Computed values

Formula; Symmetry; Method; Remark; Energy of mixing ΔE_mix (reference states: Ru3Al2Si and Ru3Al2Ge, both in space group Cmmm) [meV atom⁻¹]
Ru6Al4SiGe; C2/m; r2SCAN+rVV10; doubtful: it includes the strain energy of another functional's geometry; 2.803